DFT results

crystal, case, method, result
gaseous [AlFCl2]2, -, PBE0-D3(BJ), "magnitude of the dipole moment 0.00 D; ε_HOMO -9.63 eV; calculated frontier orbital energy gap 8.40 eV; zero-point vibrational energy 35.8 kJ/mol; molar entropy under standard conditions of pressure, 298 K 428 J/(mol K); harmonic ν̃ of the most intense IR band 584 cm⁻¹"
gaseous [BH2(OH)]2, -, PBE0-D3(BJ), "magnitude of the dipole moment 0.00 D; ε_HOMO -8.02 eV; calculated frontier orbital energy gap 7.69 eV; zero-point vibrational energy 203.5 kJ/mol; molar entropy under standard conditions of pressure, 298 K 279 J/(mol K); harmonic ν̃ of the most intense IR band 2608 cm⁻¹"
gaseous ClNO, name: nitrosyl chloride, ωB97M-V without VV10//ωB97X-D3(BJ), magnitude of the dipole moment 1.74 D
gaseous BMe(OH), name: hydroxo(methyl)boron, ωB97M-V without VV10//ωB97X-D3(BJ), magnitude of the dipole moment 0.61 D
gaseous C6H5NHSiH2CH2SiH2CH3, -, ωB97X-D3(BJ), permanent electric dipole moment (μ) 0.35 D
free pair of neutral aluminum and platinum atoms, "lowest electronic state found, positive if the Pt end is positive", scalar-relativistic r2SCAN, net electric dipole at a pair distance of 0.25 Å -2.57 D; net electric dipole at a pair distance of 0.3 Å -4.13 D; net electric dipole at a pair distance of 0.35 Å -3.15 D; net electric dipole at a pair distance of 0.4 Å -0.70 D; net electric dipole at a pair distance of 0.45 Å 0.06 D; net electric dipole at a pair distance of 0.5 Å 0.16 D
gaseous Te(OH), name: hydroxotellurium, ωB97M-V without VV10//ωB97X-D3(BJ), magnitude of the dipole moment 1.36 D
gaseous BI2, -, PBE0-D3(BJ), "magnitude of the dipole moment 0.57 D; ε_HOMO -6.03 eV; calculated frontier orbital energy gap 3.48 eV; zero-point vibrational energy 8.0 kJ/mol; molar entropy under standard conditions of pressure, 298 K 309 J/(mol K); harmonic ν̃ of the most intense IR band 774 cm⁻¹"
gaseous AlCl2(NH2), name: amidodichloroaluminium, ωB97M-V without VV10//ωB97X-D3(BJ), magnitude of the dipole moment 2.25 D
gaseous C9H27ClGe4 (SMILES [CH3][Ge]([CH3])([CH3])[Ge]([Cl])([Ge]([CH3])([CH3])[CH3])[Ge]([CH3])([CH3])[CH3]), "from the crystal with space group Pa-3, 8 formula units per primitive cell, hypothetical packing copied from the Si analogue", rev-vdW-DF2, net dipole moment 2.79 D; ⟨Ge–Cl⟩ 2.245 Å; ⟨Ge–C⟩ 1.970 Å; mean Ge-Ge bond length 2.444 Å
gaseous Cu(dmamp)2, dmamp: 1-dimethylamino-2-methyl-2-propoxo, PBE0-D3(BJ), "magnitude of the dipole moment 0.12 D; ε_HOMO -5.53 eV; calculated frontier orbital energy gap 4.59 eV; zero-point vibrational energy 1053.2 kJ/mol; molar entropy under standard conditions of pressure, 298 K 611 J/(mol K); harmonic ν̃ of the most intense IR band 3007 cm⁻¹"
free pair of neutral rubidium and zirconium atoms, "lowest electronic state found, positive if the Zr end is positive", scalar-relativistic r2SCAN, net electric dipole at a pair distance of 2.2 Å -3.95 D; net electric dipole at a pair distance of 2.4 Å -4.91 D; net electric dipole at a pair distance of 2.6 Å -5.58 D; net electric dipole at a pair distance of 2.8 Å -5.97 D; net electric dipole at a pair distance of 3 Å -6.14 D
gaseous AuMe(PH3), -, PBE0-D3(BJ), "magnitude of the dipole moment 4.23 D; ε_HOMO -6.69 eV; calculated frontier orbital energy gap 6.08 eV; zero-point vibrational energy 164.7 kJ/mol; molar entropy under standard conditions of pressure, 298 K 333 J/(mol K); harmonic ν̃ of the most intense IR band 1013 cm⁻¹"
gaseous SiCl2(NH2)2, name: diaminodichlorosilane, ωB97M-V without VV10//ωB97X-D3(BJ), magnitude of the dipole moment 2.29 D
gaseous Hf(hmds)(C5H5)Cl2, "from the crystal with space group P-1, 2 formula units per primitive cell, hypothetical packing copied from the Ti analogue", rev-vdW-DF2, net dipole moment 3.21 D; ⟨Hf–Cl⟩ 2.360 Å; ⟨Hf–N⟩ 2.031 Å; ⟨Hf–C⟩ 2.510 Å
gaseous W(HCOO)Cl4, -, ωB97X-D3(BJ), permanent electric dipole moment (μ) 1.97 D